DFT results

Al6Co8GaIn (Fmmm, #69) by BEEF-vdW (remark: doubtful: it includes the strain energy of another functional's geometry) → energy relative to the composition-weighted average of Co4GaAl3 and Co4InAl3 in their Pmmm forms 8.356 meV atom⁻¹